Calculated properties

Compound & System & Theory & Remark & Surface energy [J/m2] \\
\hline
fluorite-type Al2Cu & (110) facet, 10.1 Å thick & rev-vdW-DF2 & doubtful: it includes the strain energy of another functional's geometry & 1.42 \\